Computed values

Within LDA (VWN), Ni9Pt2Mn (space group P-3m1, trigonal) (remark: doubtful: it includes the strain energy of another functional's geometry) is found to have an energy of mixing from MnNi3 and PtNi3 in the Pm-3m structure of 11.95 meV/atom.